| Crystal | Space group | Case | Functional | ⁶⁹Ga quadrupole coupling constant [MHz] | Voronoi spin population of the atom [electrons] |
|---|---|---|---|---|---|
| wurtzite GaN | P6_3mc | Ge_N defect, charge +1, spin 1, about C3v symmetry, nucleus: Ga with 4 N at 1.92 to 1.96 Å, 4.98 Å from the atom with the most spin, mean of 6 alike | DD-PBE0 on HSE06 geometries | -8.88 | 0.007 |